First-principles data

crystal	system	method	recoil atom kinetic energy after 6.56 fs [eV]	recoil atom kinetic energy after 10.36 fs [eV]	recoil atom kinetic energy after 14.64 fs [eV]	recoil atom kinetic energy after 21.34 fs [eV]	recoil atom kinetic energy after 30.1 fs [eV]	recoil atom kinetic energy after 46.75 fs [eV]
MoS2 (molybdenum sulfide)	recoil event initiated on the molybdenum sublattice, 2H, PKA with 6 S neighbours, 150 atoms, T = 0 K, r2SCAN+rVV10 lattice, direction [-1 0.5 0.5 0.29], 24° from the closest bond vector, passing 1.0 Å from the S atom 2.2 Å ahead, one run with E_PKA = 20.6 eV	r2SCAN molecular dynamics	18.24	14.89	10.52	6.21	4.52	3.14